Computed values

At the r²SCAN+rVV10 level, La4Be2Sb5As3 (Pmm2) shows a crystal density of 6.59 g/cm³, a formation energy ΔE_cp relative to the most competing phases of 35 meV/atom, a cohesive energy (E_coh) of 4.40 eV/atom and a Fermi-level density of states of 0.23 per eV per atom.